{"compound": "N2* on O-precovered Ir(111), 9.7 O nm⁻²", "system": "surface cell area 1.03 nm²", "method": "r²SCAN+rVV10//rev-vdW-DF2", "remark": "the same calculation in rev-vdW-DF2 missed its lab check on clean surfaces; the search may have missed a lower arrangement of the layer; it binds differently on the clean surface", "change in adsorption energy relative to the clean surface (positive = weaker binding) [eV]": 0.60}
{"compound": "SiH2I adsorbed on Ni-terminated δ-Ni2Si(100) (axes b < a < c) precovered with 5.7 CO per nm²", "system": "surface cell area 1.05 nm²", "method": "RPBE//rev-vdW-DF2", "remark": "the same calculation in rev-vdW-DF2 missed its lab check on clean surfaces; the layer rearranges into a higher form than its reference, and a lower one may exist; a pose with a barely broken bond is lower; an adsorbed state may be short-lived", "change in adsorption energy relative to the clean surface (positive = weaker binding) [eV]": 0.97}